According to DFT (PBEsol), a substitutional S impurity at the As site (S_As) (4-fold site) in Zn4ZrSb2As2 [P4/mmm] (doped with 25% sulfur) has a density of states within about 0.4 eV of the Fermi level of 0.332 states/eV per atom. At the DFT-LDA level, N substituting for O (next to 2 Ti) in tetragonal PbTiO3 [P4mm] (1 in 18) (remark: doubtful: the moment doesn't fit the electron count, so bands are partly filled on this k-mesh) shows a net spin moment of the cell of 0.699 μB and a largest spin moment on one atom of 0.420 μB. At the LAK level, wurtzite CdS [P63mc] (remark: doubtful: it includes the strain energy of another functional's geometry) shows a formation energy of -0.94 eV per atom. Experimentally, it has a formation enthalpy of -34.5 kcal/mol (α, wurtzite, 298 K). According to r2SCAN meta-GGA, neutral Ni on the Al site (Ni_Al) (site 2 of 2) in PtNiAl2 [I4/mmm] (supercell size: 32 atoms) has a mean outward shift of the defect site's first shell of neighbours of -0.012 Å and a largest shift of a host atom of 0.047 Å. According to DFT (PBEsol), ordered Ta0.5Nb0.5N [P321] has a volume of 11.2 Å³ per atom. At the PET-MAD-S 1.6 (machine-learned potential) level, the (11-20) surface plane of WC-type TaN (4.4 Å thin film) shows a surface energy of 3.38 J/m². At the r2SCAN+rVV10 level, a sheet of ordered Hf0.5Zr0.5Se2 [C2/m] (number of layers: 2) shows a hole mass (harmonic mean over directions) of 0.199 m_e. According to PET-OMat-S (machine-learned potential), ordered W0.25Mo0.75 [R-3m] has a volume of 15.9 Å³ per atom. According to HSE06@PBE, the (100) surface of CaLaAlO4 [I4mm] (9.3 Å film) has a theoretical smallest direct gap of 4.179 eV. According to DFT (PBEsol), Cd substituting for Na in NaLi7O4 [P-43m] (1 in 4) has a net spin moment of the cell of 0.978 μB and a largest spin moment on one atom of 0.124 μB. At the PET-OMat-S (machine-learned potential) level, AlBNSb [R3m] shows a formation energy of -0.20 eV per atom. According to DFT (PBE), the (10-10) surface plane of 4H-ZnS (13.3 Å thin film) has a theoretical smallest direct gap of 1.845 eV. When bulk ZnS (4H, P63mc) is measured, the band gap is 3.85 eV. According to PET-OMat-S (machine-learned potential), LaYN2 [P4/mmm] has an energy of mixing from LaN and YN in the Fm-3m structure of 81.18 meV/atom. At the DFT (PBE) level, the (0001) surface plane of Te [P3_121] (6.0 Å thin film) shows an ionization potential of 5.77 eV. Experiment gives Te (P3121) an ionisation energy of 4.9 eV (photoemission threshold). According to HSE06@PBE, a sheet of ordered AlSe0.5S0.5 [P3m1] (number of layers: 2) has a theoretical band gap of 2.52 eV. At the PBEsol+D3(BJ) level, a substitutional Zn impurity at the In site (Zn_In) (next to 1 In and 3 Te) in In2Ga2STe3 [P3m1] (site fraction 1/8) (remark: doubtful: a missing or small moment may come from starting with too little spin, or none) shows a net spin moment of the cell of 0.000 μB and a largest spin moment on one atom of 0.000 μB.